DFT results

Pd<sub>3</sub>B (space group No. 62), r2SCAN structure, axes c < a < b; r2SCAN + Boltzmann transport with a constant mean free path (remark: this method missed its lab check; the bands' parts of the mean Hall coefficient nearly cancel, so unequal scattering could change even its sign); apparent Hall density at T = 295 K based on the magnitude of the average R<sub>H</sub> 5.21 ×10²² cm⁻³; μ<sub>H</sub>(295 K) per nm of mean free path 0.915 cm² V⁻¹ s⁻¹
Y<sub>2</sub>Ni<sub>3</sub>Si<sub>5</sub> (space group No. 72), r2SCAN structure, axes c < a < b; PBEsol + Boltzmann transport with a constant mean free path (remark: the same calculation in r2SCAN missed its lab check); apparent Hall density at T = 295 K based on the magnitude of the average R<sub>H</sub> 0.754 ×10²² cm⁻³; μ<sub>H</sub>(295 K) per nm of mean free path 3.39 cm² V⁻¹ s⁻¹
Y2Ir3Si5 (space group Ibam), r2SCAN structure, axes c < a < b; HSE06 + Boltzmann transport with a constant mean free path (remark: the same calculation in r2SCAN missed its lab check); apparent Hall density at T = 295 K based on the magnitude of the average R<sub>H</sub> 2.65 ×10²² cm⁻³; μ<sub>H</sub>(295 K) per nm of mean free path 0.811 cm² V⁻¹ s⁻¹
YCuAl (space group No. 189), r2SCAN structure; LAK + Boltzmann transport with a constant mean free path (remark: the same calculation in r2SCAN missed its lab check); apparent Hall density at T = 295 K based on the magnitude of the average R<sub>H</sub> 4.53 ×10²² cm⁻³; μ<sub>H</sub>(295 K) per nm of mean free path 0.934 cm² V⁻¹ s⁻¹
MgCuSn (space group F-43m), r2SCAN structure; r2SCAN + Boltzmann transport with a constant mean free path (remark: this method missed its lab check); apparent Hall density at T = 295 K based on the magnitude of the average R<sub>H</sub> 3.24 ×10²² cm⁻³; μ<sub>H</sub>(295 K) per nm of mean free path 1.80 cm² V⁻¹ s⁻¹
LiPdIn<sub>2</sub> (space group No. 225), r2SCAN structure; r2SCAN + Boltzmann transport with a constant mean free path (remark: this method missed its lab check); apparent Hall density at T = 295 K based on the magnitude of the average R<sub>H</sub> 3.73 ×10²² cm⁻³; μ<sub>H</sub>(295 K) per nm of mean free path 1.38 cm² V⁻¹ s⁻¹
Ba<sub>2</sub>N (space group No. 166), r2SCAN structure; r2SCAN + Boltzmann transport with a constant mean free path (remark: this method missed its lab check; without dispersion, so weakly bound layers or chains may lie too far apart; so anisotropic that a polycrystal's value can lie far from the mean); apparent Hall density at T = 295 K based on the magnitude of the average R<sub>H</sub> 0.490 ×10²² cm⁻³; μ<sub>H</sub>(295 K) per nm of mean free path 3.26 cm² V⁻¹ s⁻¹
delta-Ni<sub>2</sub>Al<sub>3</sub> (space group No. 164), r2SCAN structure; HSE06 + Boltzmann transport with a constant mean free path (remark: the same calculation in r2SCAN missed its lab check); apparent Hall density at T = 295 K based on the magnitude of the average R<sub>H</sub> 2.76 ×10²² cm⁻³; μ<sub>H</sub>(295 K) per nm of mean free path 1.67 cm² V⁻¹ s⁻¹
Sc2MgGa2 (space group P4/mbm), r2SCAN structure; PBEsol + Boltzmann transport with a constant mean free path (remark: the same calculation in r2SCAN missed its lab check); apparent Hall density at T = 295 K based on the magnitude of the average R<sub>H</sub> 9.25 ×10²² cm⁻³; μ<sub>H</sub>(295 K) per nm of mean free path 0.412 cm² V⁻¹ s⁻¹
CaPt<sub>2</sub>Ge<sub>2</sub> (space group No. 129), r2SCAN structure; HSE06 + Boltzmann transport with a constant mean free path (remark: the same calculation in r2SCAN missed its lab check; the mean Hall coefficient's sign depends on the scattering that is assumed; so anisotropic that a polycrystal's value can lie far from the mean); apparent Hall density at T = 295 K based on the magnitude of the average R<sub>H</sub> 6.07 ×10²² cm⁻³; μ<sub>H</sub>(295 K) per nm of mean free path 0.760 cm² V⁻¹ s⁻¹
LuPtAs (space group No. 194), r2SCAN structure; LAK + Boltzmann transport with a constant mean free path (remark: the same calculation in r2SCAN missed its lab check; so anisotropic that a polycrystal's value can lie far from the mean); apparent Hall density at T = 295 K based on the magnitude of the average R<sub>H</sub> 1.31 ×10²² cm⁻³; μ<sub>H</sub>(295 K) per nm of mean free path 1.66 cm² V⁻¹ s⁻¹
BaBi<sub>3</sub> (space group No. 221), r2SCAN structure; LAK + Boltzmann transport with a constant mean free path (remark: the same calculation in r2SCAN missed its lab check; without dispersion, so weakly bound layers or chains may lie too far apart; the lattice has imaginary phonons at 295 K in one or more functionals); apparent Hall density at T = 295 K based on the magnitude of the average R<sub>H</sub> 4.62 ×10²² cm⁻³; μ<sub>H</sub>(295 K) per nm of mean free path 1.01 cm² V⁻¹ s⁻¹